DFT results

MACE-MPA-0 (machine-learned potential) run on Ti4AuAsO2 [P-6m2] (remark: doubtful: it relaxed to a cell whose proportions differ from the given one's by over 8%) finished: bulk modulus = 158 GPa
r2SCAN run on cubic NaSrP [F-43m, no. 216] finished: theoretical smallest direct gap = 2.170 eV
HSE06 run on rhombohedral CrSnS2 [R-3m, no. 166] (remark: not the ground state) finished: density of states within about 0.2 eV of the Fermi level = 0.126 states/eV per atom, spin polarisation near the Fermi level = 3.41 %, largest spin moment on one atom = 2.932 μB
HSE06 run on cubic Sc2IrCo [Fm-3m, no. 225] finished: net moment = 0.09 μB/atom
HSE06 run on orthorhombic TiWB2 [Amm2, no. 38] finished: density of states within about 0.2 eV of the Fermi level = 0.147 states/eV per atom
HSE06 run on cubic CaPb3 [Pm-3m, no. 221] finished: density of states within about 0.4 eV of the Fermi level = 0.299 states/eV per atom
PBEsol run on monoclinic WMoN [P2/m, no. 10] finished: energy of formation = -0.31 eV/atom
r2SCANh+SOC run on monoclinic CdZn3Hg2S5Se [Cm, no. 8], +3.6% isotropic strain within the (001) plane finished: volume = 23.8 Å³/atom
PET-OMat-S (machine-learned potential) run on orthorhombic NbMo4Si [Amm2, no. 38], under uniaxial strain of +2% in the [001] direction, other dimensions fixed finished: energy relative to the unstrained cell = 5.584 meV/atom, uniaxial stress, positive in tension = 5.565 GPa
PBEsol run on orthorhombic SrEuIr4Ge4 [Cmmm, no. 65] finished: energy of mixing from EuIr2Ge2 and SrIr2Ge2 in the I4/mmm structure = 4.201 meV/atom, Poisson's ratio (Hill average) = 0.243, longitudinal speed of sound in a polycrystal = 4.381 km/s, transverse speed of sound in a polycrystal = 2.554 km/s, elastic Debye temperature = 320.6 K
r2SCAN0 run on ScO2 [C2/m] finished: theoretical band gap = 6.35 eV
DD-r2SCANH run on rhombohedral AgAlSe2 [R-3m, no. 166] finished: theoretical smallest direct gap = 2.459 eV; vs measured: AgAlSe2 (chalcopyrite, I-42d): band gap = 2.55 eV